Relaxed structures from a DFT study of SiH2F adsorbed on Pt(111)

They can include metastable forms and reference structures, such as a clean host or a free molecule. Learned potentials proposed many of the starting structures, and made any amorphous part.

A slab (FH2Pt76Si), relaxed in rev-vdW-DF2 with the first 38 atoms held:
80
Lattice="12.1874 0 0 -6.0937 10.5546 0 0 0 22.5" pbc="T T F"
Pt 0 0 6
Pt 4.811 0.555 6
Pt 9.622 1.111 6
Pt 2.245 1.667 6
Pt 7.056 2.222 6
Pt -0.321 2.777 6
Pt 4.49 3.333 6
Pt 9.301 3.889 6
Pt 1.924 4.444 6
Pt 6.735 5 6
Pt -0.641 5.555 6
Pt 4.169 6.111 6
Pt -3.207 6.666 6
Pt 1.604 7.222 6
Pt 6.414 7.777 6
Pt -0.962 8.333 6
Pt 3.849 8.888 6
Pt -3.528 9.444 6
Pt 1.283 9.999 6
Pt 3.207 0.37 8.283
Pt 8.018 0.926 8.283
Pt 0.641 1.481 8.283
Pt 5.452 2.037 8.283
Pt 10.263 2.592 8.283
Pt 2.886 3.148 8.283
Pt 7.697 3.703 8.283
Pt 0.321 4.259 8.283
Pt 5.132 4.814 8.283
Pt -2.245 5.37 8.283
Pt 2.566 5.925 8.283
Pt 7.377 6.481 8.283
Pt 0 7.036 8.283
Pt 4.811 7.592 8.283
Pt -2.566 8.147 8.283
Pt 2.245 8.703 8.283
Pt -5.132 9.258 8.283
Pt -0.321 9.814 8.283
Pt 4.49 10.369 8.283
Pt 1.606 0.184 10.544
Pt 6.416 0.739 10.541
Pt 3.843 1.85 10.541
Pt 8.665 2.404 10.544
Pt 6.095 3.515 10.54
Pt 3.524 4.625 10.541
Pt 8.347 5.176 10.541
Pt 0.964 5.737 10.545
Pt 5.776 6.293 10.539
Pt -1.598 6.841 10.54
Pt 3.211 7.407 10.541
Pt -4.165 7.957 10.541
Pt 0.646 8.516 10.54
Pt 5.457 9.078 10.541
Pt -1.923 9.624 10.541
Pt 2.895 10.188 10.541
Pt 11.236 1.31 10.565
Pt 1.271 2.96 10.567
Pt -1.27 4.059 10.567
Pt 4.821 0.56 12.832
Pt 9.627 1.111 12.836
Pt 2.26 1.671 12.838
Pt 7.064 2.229 12.834
Pt 4.5 3.339 12.834
Pt 9.303 3.899 12.838
Pt 1.939 4.453 12.838
Pt 6.74 5.007 12.832
Pt -0.637 5.569 12.839
Pt 4.178 6.118 12.833
Pt -3.2 6.672 12.834
Pt 1.611 7.228 12.835
Pt 6.422 7.78 12.833
Pt -0.954 8.34 12.832
Pt 3.856 8.893 12.834
Pt -3.521 9.449 12.834
Pt 1.289 10.005 12.832
Pt -6.087 10.553 12.837
Pt -0.313 2.782 12.993
Si -0.287 2.831 15.306
H 1.111 2.93 15.82
H -1.133 3.949 15.821
F 11.282 1.468 15.918

A slab (FH2Pt76Si), relaxed in rev-vdW-DF2 with the first 38 atoms held:
80
Lattice="12.1874 0 0 -6.0937 10.5546 0 0 0 22.5" pbc="T T F"
Pt 0 0 6
Pt 4.811 0.555 6
Pt 9.622 1.111 6
Pt 2.245 1.667 6
Pt 7.056 2.222 6
Pt -0.321 2.777 6
Pt 4.49 3.333 6
Pt 9.301 3.889 6
Pt 1.924 4.444 6
Pt 6.735 5 6
Pt -0.641 5.555 6
Pt 4.169 6.111 6
Pt -3.207 6.666 6
Pt 1.604 7.222 6
Pt 6.414 7.777 6
Pt -0.962 8.333 6
Pt 3.849 8.888 6
Pt -3.528 9.444 6
Pt 1.283 9.999 6
Pt 3.207 0.37 8.283
Pt 8.018 0.926 8.283
Pt 0.641 1.481 8.283
Pt 5.452 2.037 8.283
Pt 10.263 2.592 8.283
Pt 2.886 3.148 8.283
Pt 7.697 3.703 8.283
Pt 0.321 4.259 8.283
Pt 5.132 4.814 8.283
Pt -2.245 5.37 8.283
Pt 2.566 5.925 8.283
Pt 7.377 6.481 8.283
Pt 0 7.036 8.283
Pt 4.811 7.592 8.283
Pt -2.566 8.147 8.283
Pt 2.245 8.703 8.283
Pt -5.132 9.258 8.283
Pt -0.321 9.814 8.283
Pt 4.49 10.369 8.283
Pt 6.415 0.738 10.54
Pt 3.845 1.848 10.541
Pt 8.668 2.399 10.54
Pt 1.285 2.959 10.544
Pt 6.097 3.517 10.539
Pt -1.277 4.064 10.54
Pt 3.532 4.63 10.541
Pt 8.343 5.18 10.541
Pt 0.966 5.739 10.54
Pt 5.778 6.301 10.541
Pt -1.602 6.847 10.541
Pt 3.216 7.411 10.541
Pt -4.168 7.962 10.544
Pt 0.642 8.516 10.541
Pt -1.93 9.628 10.54
Pt 2.891 10.182 10.544
Pt 1.591 0.181 10.567
Pt 11.239 1.281 10.566
Pt 5.463 9.086 10.565
Pt 4.82 0.563 12.834
Pt 9.623 1.124 12.835
Pt 2.259 1.677 12.837
Pt 7.06 2.232 12.831
Pt -0.316 2.794 12.839
Pt 4.499 3.342 12.833
Pt 9.308 3.898 12.833
Pt 1.932 4.453 12.834
Pt 6.743 5.005 12.833
Pt -0.634 5.565 12.832
Pt 4.176 6.118 12.835
Pt -3.201 6.674 12.834
Pt 1.61 7.231 12.832
Pt 6.421 7.778 12.836
Pt -0.953 8.34 12.831
Pt 3.855 8.891 12.838
Pt -3.513 9.45 12.841
Pt 1.291 10.008 12.833
Pt 0.008 0.01 12.994
Si 0.044 0.003 15.306
H 1.254 0.709 15.822
H 6.06 9.163 15.835
F 10.951 0.791 15.905

A slab (FH2Pt76Si), relaxed in rev-vdW-DF2 with the first 38 atoms held:
80
Lattice="12.1874 0 0 -6.0937 10.5546 0 0 0 22.5" pbc="T T F"
Pt 0 0 6
Pt 4.811 0.555 6
Pt 9.622 1.111 6
Pt 2.245 1.667 6
Pt 7.056 2.222 6
Pt -0.321 2.777 6
Pt 4.49 3.333 6
Pt 9.301 3.889 6
Pt 1.924 4.444 6
Pt 6.735 5 6
Pt -0.641 5.555 6
Pt 4.169 6.111 6
Pt -3.207 6.666 6
Pt 1.604 7.222 6
Pt 6.414 7.777 6
Pt -0.962 8.333 6
Pt 3.849 8.888 6
Pt -3.528 9.444 6
Pt 1.283 9.999 6
Pt 3.207 0.37 8.283
Pt 8.018 0.926 8.283
Pt 0.641 1.481 8.283
Pt 5.452 2.037 8.283
Pt 10.263 2.592 8.283
Pt 2.886 3.148 8.283
Pt 7.697 3.703 8.283
Pt 0.321 4.259 8.283
Pt 5.132 4.814 8.283
Pt -2.245 5.37 8.283
Pt 2.566 5.925 8.283
Pt 7.377 6.481 8.283
Pt 0 7.036 8.283
Pt 4.811 7.592 8.283
Pt -2.566 8.147 8.283
Pt 2.245 8.703 8.283
Pt -5.132 9.258 8.283
Pt -0.321 9.814 8.283
Pt 4.49 10.369 8.283
Pt 6.41 0.737 10.541
Pt 11.234 1.287 10.541
Pt 3.851 1.848 10.544
Pt 8.663 2.405 10.54
Pt 1.289 2.952 10.54
Pt 6.098 3.519 10.541
Pt -1.279 4.069 10.541
Pt 3.532 4.628 10.54
Pt 8.344 5.19 10.541
Pt 0.963 5.736 10.541
Pt 5.782 6.299 10.541
Pt -1.602 6.85 10.544
Pt 3.209 7.405 10.541
Pt 0.636 8.517 10.541
Pt 5.458 9.07 10.544
Pt 2.887 10.181 10.54
Pt 1.617 0.169 10.567
Pt -4.158 7.975 10.566
Pt -1.935 9.626 10.566
Pt 0.002 0.012 12.84
Pt 4.824 0.564 12.838
Pt 9.627 1.12 12.832
Pt 2.249 1.681 12.836
Pt 7.065 2.229 12.833
Pt -0.314 2.785 12.833
Pt 4.499 3.34 12.834
Pt 9.309 3.894 12.833
Pt 1.933 4.454 12.832
Pt 6.743 5.005 12.835
Pt -0.634 5.563 12.834
Pt 4.176 6.118 12.832
Pt -3.202 6.665 12.841
Pt 1.614 7.228 12.832
Pt 6.419 7.779 12.838
Pt -0.949 8.338 12.837
Pt 3.856 8.896 12.833
Pt 1.292 10.006 12.834
Pt -3.523 9.451 12.995
Si -3.485 9.422 15.308
H -4.584 8.566 15.845
H -2.155 8.969 15.815
F 2.372 0.351 15.907

A slab (FH2Pt76Si), relaxed in rev-vdW-DF2 with the first 38 atoms held:
80
Lattice="12.1874 0 0 -6.0937 10.5546 0 0 0 22.5" pbc="T T F"
Pt 0 0 6
Pt 4.811 0.555 6
Pt 9.622 1.111 6
Pt 2.245 1.667 6
Pt 7.056 2.222 6
Pt -0.321 2.777 6
Pt 4.49 3.333 6
Pt 9.301 3.889 6
Pt 1.924 4.444 6
Pt 6.735 5 6
Pt -0.641 5.555 6
Pt 4.169 6.111 6
Pt -3.207 6.666 6
Pt 1.604 7.222 6
Pt 6.414 7.777 6
Pt -0.962 8.333 6
Pt 3.849 8.888 6
Pt -3.528 9.444 6
Pt 1.283 9.999 6
Pt 3.207 0.37 8.283
Pt 8.018 0.926 8.283
Pt 0.641 1.481 8.283
Pt 5.452 2.037 8.283
Pt 10.263 2.592 8.283
Pt 2.886 3.148 8.283
Pt 7.697 3.703 8.283
Pt 0.321 4.259 8.283
Pt 5.132 4.814 8.283
Pt -2.245 5.37 8.283
Pt 2.566 5.925 8.283
Pt 7.377 6.481 8.283
Pt 0 7.036 8.283
Pt 4.811 7.592 8.283
Pt -2.566 8.147 8.283
Pt 2.245 8.703 8.283
Pt -5.132 9.258 8.283
Pt -0.321 9.814 8.283
Pt 4.49 10.369 8.283
Pt 1.612 0.188 10.54
Pt 6.416 0.74 10.543
Pt 11.226 1.294 10.54
Pt 8.654 2.406 10.54
Pt 1.288 2.959 10.543
Pt -1.282 4.071 10.539
Pt 8.335 5.181 10.54
Pt 0.97 5.731 10.54
Pt 5.775 6.292 10.543
Pt -1.601 6.849 10.539
Pt 3.212 7.397 10.539
Pt -4.166 7.962 10.541
Pt 0.645 8.513 10.54
Pt 5.456 9.072 10.54
Pt -1.92 9.634 10.541
Pt 2.887 10.18 10.54
Pt 3.86 1.864 10.565
Pt 6.082 3.515 10.565
Pt 3.541 4.613 10.566
Pt 0.005 0.007 12.831
Pt 4.816 0.554 12.839
Pt 9.63 1.117 12.831
Pt 2.248 1.668 12.836
Pt 7.069 2.228 12.836
Pt -0.314 2.785 12.832
Pt 9.309 3.896 12.832
Pt 1.925 4.455 12.838
Pt 6.747 5.009 12.837
Pt -0.637 5.564 12.831
Pt 4.173 6.125 12.834
Pt -3.199 6.673 12.832
Pt 1.609 7.229 12.832
Pt 6.421 7.784 12.833
Pt -0.956 8.338 12.832
Pt 3.855 8.898 12.831
Pt -3.522 9.449 12.834
Pt 1.289 10.006 12.833
Pt 4.494 3.339 12.993
Si 4.51 3.295 15.306
H 3.395 2.451 15.829
H 5.83 2.824 15.822
F 4.285 4.779 15.911
